First-principles data

At the r2SCAN+D3(BJ) level, RhTe$_6$Cl$_3$ [#167] shows a calculated widest DOS gap near the Fermi level E$_F$ of 1.320 eV and a calculated HOMO-LUMO energy gap ΔE$_{HL}$ of 1.320 eV. According to DFT-HSE06, the (100) surface of Ca$_2$SnS$_4$ [#55] (14.1 Å slab) has a mean NN distance of 2.603 angstrom, a film thickness measured between the outermost atomic centers of 13.75 angstrom and a minimum nearest-neighbour distance of 2.421 angstrom. According to r2SCAN+SOC, the v$_{Sr}^{0}$ defect in SrIr$_2$B$_2$ [#70] (30-atom supercell) has a density of electronic states g(E) within roughly 0.4 eV on either side of the Fermi level of 0.200 states/eV per atom. At the DFT-PBEsol level, RhPdAgIn [#216] shows a density of electronic states g(E) within roughly 0.4 eV on either side of the Fermi level of 0.345 states/eV per atom. At the DFT-r2SCAN level, the (100) surface of NpAu2Si2 [I4/mmm] (4.2 Å film) shows a net magnetic moment μ of 0.81 Bohr magnetons per atom. At the DFT-HSE06 level, TaNbCoSi$_2$ [#44] shows a transverse wave speed c$_T$ in a polycrystalline solid of 3.973 km/s and a Θ$_D$ (elastic) of 547.0 K. According to SCAN+rVV10, the (100) surface of Ti$_2$Si [#140] (15.2 Å slab) has a density of electronic states g(E) within roughly 0.2 eV on either side of the Fermi level of 0.678 states/eV per atom. According to HISS, the (110) surface of inverse Heusler Fe$_2$CoSi (5.9 Å slab) has a work function Φ of 4.66 eV. According to DFT (LDA), the (110) surface of YSO [#64] (7.7 Å slab) (remark: doubtful: it includes the strain energy of another functional's geometry) has an E$_{surf}$ of 1.40 J/m^2. At the DFT-HSE06 level, the Sc$_{Ca}$ defect (16-fold site) in Ca$_3$Au$_2$Ga$_7$ [#12] (1-in-9 replacement) shows a density of electronic states g(E) within roughly 0.4 eV on either side of the Fermi level of 0.296 states/eV per atom. According to RS-DDH, the v$_{Se}^{0}$ defect (next to 1 Ga and 1 In) in InGaSe$_3$ [#9] (30-atom supercell) has a calculated widest DOS gap near the Fermi level E$_F$ of 2.229 eV and a calculated HOMO-LUMO energy gap ΔE$_{HL}$ of 2.229 eV. At the r2SCAN+rVV10 level, the (010) surface of K$_2$VCl$_3$F [#71] (4.9 Å slab) (remark: not the ground state; doubtful: it includes the strain energy of another functional's geometry) shows an E$_{surf}$ of 0.35 J/m^2.